r2SCAN+U+rVV10 predicts that Na$_2$PbMnBr$_8$ (space group P2/m) has a magnetic moment at the Pb site of -0.10 Bohr magnetons and a magnetic moment at the Mn site of 4.01 Bohr magnetons. r2SCAN predicts that TiCrRuAl (space group F$\bar{4}$3m) has a magnetic moment at the Ti site of -0.23 Bohr magnetons, a magnetic moment at the Cr site of 2.99 Bohr magnetons, a magnetic moment at the Ru site of 0.09 Bohr magnetons and a magnetic moment at the Al site of -0.04 Bohr magnetons. r2SCAN gives BaMg2NiZn (space group P4/mmm) a magnetic moment at the Ba site of 0.07 Bohr magnetons and a magnetic moment at the Ni site of 0.08 Bohr magnetons. r2SCAN predicts that MgCoGa (space group Imma) has a magnetic moment at the Mg site of -0.04 Bohr magnetons and a magnetic moment at the Co site of 1.52 Bohr magnetons. r2SCAN gives Fe$_3$Co (space group Imma) a magnetic moment at the Co site of 1.98 Bohr magnetons. r2SCAN+U gives Y3Al3Cr2O12 (space group Ia-3d) a magnetic moment at the Cr site of 2.47 Bohr magnetons. r2SCAN predicts that V$_5$MoFe$_2$ (space group I4/mmm) has a magnetic moment at the Mo site of 0.43 Bohr magnetons and a magnetic moment at the Fe site of 2.20 Bohr magnetons. r2SCAN predicts that La$_2$TiPd$_3$As$_4$ (space group P$\bar{4}$m2) has a magnetic moment at the La site of 0.05 Bohr magnetons and a magnetic moment at the Ti site of 0.89 Bohr magnetons.